Simulation summary

| compound | space group | system | method | remark | result |
|---|---|---|---|---|---|
| Mo4S7Te | R3m | - | r²SCAN | - | cell volume per atom 19 Å³/atom |
| Sn3SiGe4 | Cm | at 2 GPa | GGA-PBEsol | - | computed band gap E_g 0.0 eV |
| Be4Te3O | #215 | - | SevenNet-0 (machine-learned potential) | without LO-TO splitting | highest optical phonon frequency at Γ 686 cm-1 |
| D019 Ni3Sn | - | - | DFT-LDA | without LO-TO splitting | highest optical phonon frequency at Γ 283 cm-1 |
| MgZnIn2F6 | #225 | - | DFT-LDA | - | hole eff. mass (directional harmonic avg.) 1.374 m₀ |
| Pd6CuAu2Zn3 | #65 | - | GGA-PBEsol | - | calculated density 12.50 g/cm³; average nearest-neighbor distance ⟨d_NN⟩ 2.611 angstrom; a 4.081 angstrom; lattice constant b 12.28 angstrom; unit-cell edge length c 6.850 angstrom; average distance from Au to its 12 nearest neighbors 2.807 angstrom |
| CuIn3Sb2S2 | #115 | - | HSE12s | - | incompressibility 53 GPa |
| WMoS4 | #187 | -3% uniaxial strain along [11-20] | r²SCAN+rVV10 | - | cell volume per atom 18 Å³/atom |
| ZrSi2Ge | #139 | - | GGA-PBEsol | - | mean density of states in a window of roughly ±0.2 eV centred on E_F 0.519 states/eV per atom; average electron speed at the Fermi level 5.456 10⁵ m/s; C11 157.5 GPa; C12 147.4 GPa; C13 64.19 GPa; C33 171.0 GPa |
| SrCdS2O8 | #148 | on the lattice of SrMgS2O8 | HSE | - | computed band gap E_g 6.8 eV |
| BeZnGe2Sb3P | P1 | - | PET-OMat-S (machine-learned potential) | - | shear modulus (VRH average) 32.39 GPa; E_Hill 80.90 GPa; Voigt-Reuss-Hill Poisson ratio ν_VRH 0.249; polycrystalline longitudinal elastic wave velocity v_l 4.379 km s⁻¹; transverse acoustic velocity v_T in polycrystalline form 2.531 km s⁻¹; θ_D from elastic constants 285.0 K |
| 9R-BaRuO3 | #166 | -2.4% uniaxial strain along [11-20] | GGA-PBEsol | doubtful: the average over energy may be far from the value at the Fermi level itself, and can even change the other way | mean density of states in a window of roughly ±0.4 eV centred on E_F 0.582 states/eV per atom |
| InAl2P3 | #119 | +1% biaxial strain in the (001) plane | HSE | - | computed band gap E_g 2.3 eV |
| Zn2Sn2AsBiSb2 | #5 | - | GGA-PBEsol | - | frequency of the lowest Γ-point optical mode (negative values denote imaginary frequencies) 38.95 cm-1 |
| AlScZr2 | #99 | - | MACE-MPA-0 (machine-learned potential) | without LO-TO splitting | highest optical phonon frequency at Γ 248 cm-1 |
| Pb2CdSe2Te | #8 | - | r²SCAN | - | computed band gap E_g 0.6 eV |
| Ti2NbAl5 | #47 | - | r²SCAN | - | mean density of states in a window of roughly ±0.2 eV centred on E_F 0.386 states/eV per atom |
| YSF | #187 | - | GGA-PBEsol | - | computed minimum direct band gap 1.580 eV |
| zinc-blende BeS | - | - | DFT-LDA | doubtful: it includes the strain energy of another functional's geometry | energy relative to wurtzite -6.37 meV/atom |
| Sr2MgSe3 | P-3m1 | on the lattice of Sr2MgS3 | HSE | - | computed minimum direct band gap 3.695 eV |
| TiCo2Pt | P4/mmm | -1.5% biaxial strain in the (001) plane | PBEsol+SOC | - | net spin moment 0.4 Bohr magnetons per atom |
| InAlN2 | R3m | -0.8% biaxial strain in the (10-10) plane | PBEsol+D3 | - | cell volume per atom 13 Å³/atom |
| SnNbAsO6 | #149 | - | r²SCAN | - | hole eff. mass (directional harmonic avg.) 1.507 m₀ |
| RbGaGeCl6 | #149 | - | GGA-PBEsol | - | calculated density 2.723 g/cm³; average nearest-neighbor distance ⟨d_NN⟩ 2.504 angstrom; a 6.582 angstrom; unit-cell edge length c 7.160 angstrom; average distance from Cl to its 2 nearest neighbors 2.512 angstrom |